Task: estimate the PBEsol on HSE06 geometries result for interstitial vanadium in c-Si (charge +1, spin 2, about D2d symmetry, nucleus: Si with 4 Si at 2.33 to 2.35 Å, 4.81 Å from the atom with the most spin, mean of 4 alike) (remark: the ground state is unsure; not a gapped ground state in this method).
Answer: N↑ − N↓ in the atom's Voronoi cell 0.025 electrons

Task: estimate the r2SCAN on HSE06 geometries result for a complex of C on the N site and P on the Si site in beta-Si3N4 (P63/m) (charge -1, spin 1/2, on the N site with 3 Si at a mean 1.74 Å, about Cs symmetry, nucleus: P with 1 C at 1.71 Å and 3 N at 1.73 to 1.82 Å, part of the defect and with the most spin) (remark: this charge is never the stable one).
Answer: N↑ − N↓ in the atom's Voronoi cell 0.404 electrons

Task: estimate the PBEsol on HSE06 geometries result for a complex of O on the C site and a C vacancy defect in 4H-SiC (4H polytype, charge -1, spin 1/2, on the hexagonal site of C and the quasi-cubic site of C, about Cs symmetry, nucleus: Si with 2 C at 2.19 to 2.20 Å and 3 Si at 2.30 to 2.42 Å, with the most spin).
Answer: N↑ − N↓ in the atom's Voronoi cell 0.132 electrons

Task: estimate the hybrid DFT (HSE06) result for N on O's site next to interstitial F in monoclinic HfO2 (P21/c) (charge -1, spin 1/2, on the O site with 3 Hf at a mean 2.08 Å, about C1 symmetry, nucleus: Hf with 6 O at 2.07 to 2.31 Å, 1 N at 2.10 Å and 1 F at 2.25 Å, 2.1 Å from the atom with the most spin) (remark: this charge is never the stable one).
Answer: N↑ − N↓ in the atom's Voronoi cell 0.005 electrons, l = 1 component of the spin population in the atom's PAW sphere 0.001 electrons and d-orbital spin population in the atom's PAW sphere 0.004 electrons

Q: What does hybrid DFT (HSE06) give for P on the O site in α-quartz SiO2 (P3221) (charge +1, spin 1, about C1 symmetry, nucleus: Si with 3 O at 1.58 to 1.60 Å and 1 P at 2.21 Å, 2.21 Å from the atom with the most spin) (remark: the ground state is unsure)?
A: The N↑ − N↓ in the atom's Voronoi cell is 0.048 electrons, the s-projected spin magnetization within the atom's PAW sphere is 0.001 electrons, the l = 1 component of the spin population in the atom's PAW sphere is 0.004 electrons and the d-orbital spin population in the atom's PAW sphere is 0.006 electrons.